Calculated properties

Within r2SCAN + T-matrix and Boltzmann transport, Ge on Si's site in 3C-SiC (space group F-43m) (neutral, 1e20 defects/cm³) (remark: this method missed its lab check; may not be converged in the phonon mesh) is found to have a lattice thermal conductivity at 200 K of 394 W/(m K), a lattice thermal conductivity at 400 K of 202 W/(m K) and a lattice thermal conductivity at 600 K of 140 W/(m K).